Computed values

Calculations on the reaction cyclo[C(CHCH3)CHCHCHCH]* → cyclo[C(CHCH3)CCHCHCH]* + H* on Ni/Si-terminated NiSi(111) with RPBE//rev-vdW-DF2 (remark: the surface itself rearranges) yield an intrinsic activation energy of the surface step, from the adsorbed reactant of 1.85 eV and a transition-state energy referenced to the vapor-phase reactant of 0.89 eV.

Calculations on Mo(NH2)(CO)* → Mo(NH)(CO)* + H* on the Mo/N-terminated β-Mo2N(001) surface with rev-vdW-DF2 (remark: this method missed its lab check) yield an intrinsic activation energy of the surface step, from the adsorbed reactant of 1.29 eV.